Simulation summary

Q: What does r²SCAN give for Si: silicon with 1 C, 1 O, 1 Si and 1 H added, structure 3dd2df?
A: The energy from the start is -3.97 eV.